Simulation summary

With r2SCAN, we obtain for a neutral Ni vacancy in Y2RuNi in Fm-3m (32-atom cell) an electronic DOS in a window of about ±0.4 eV centered on the Fermi energy of 0.535 states/eV per atom.

Calculations on the (100) facet of orthorhombic Zn2NI in Pnma (slab thickness = 9.5 Å) with BEEF-vdW yield an E_vac − E_CBM of 4.78 eV.

Calculations on the neutral Al self-interstitial (Al_{i}) in tetragonal RuAl5 intermetallic in I4/mcm (ruthenium-rich, 24 atoms/cell) with r2SCAN yield an energy of formation of 1.40 eV.

With PET-MAD-S 1.6 (machine-learned potential), we obtain for a neutral Hf-site vacancy (v_{Hf}) (site 1 of 3) in trigonal Hf3VC2As2 in P3m1 (pure-element reservoirs, 32-atom supercell) an energy of formation of 5.00 eV.

With HISS+SOC, we obtain for a film with its surfaces parallel to the (11-20) planes of MgIr2Zn6 intermetallic (~7 Å slab cut parallel to {10-10} of the hexagonal parent structure, with Cd occupying the outermost Zn sites) a work function of 4.11 eV.

With PBEsol+DMFT, we obtain for Se incorporated on the Cl sublattice (Se_{Cl}) in trigonal sodium chromium chloride (Na3CrCl6) in P-31c (1/24 substitution) a max. long-lived d moment (PM state) of 3.063 Bohr magnetons and a largest instantaneous d-electron local moment of 3.219 Bohr magnetons.

Calculations on the (110) facet of orthorhombic TaNbCo intermetallic in Fmmm (slab thickness = 4.3 Å) with SOGGA (remark: doubtful: it includes the strain energy of another functional's geometry) yield a specific surface energy of 3.00 J m-2.

With MACE-MPA-0+D3(BJ) (machine-learned potential), we obtain for orthorhombic mercury zinc sulfide (HgZn2S3) in Fdd2 a polycrystalline shear modulus in the Voigt-Reuss-Hill approximation of 23.55 GPa, a Young's modulus (Voigt–Reuss–Hill average) of 63.65 GPa, a ν_VRH of 0.351, a polycrystalline longitudinal elastic wave velocity vl of 4.309 km s⁻¹, a vt (polycrystal) of 2.063 km s⁻¹ and a θD from the mean sound velocity of 248.9 K.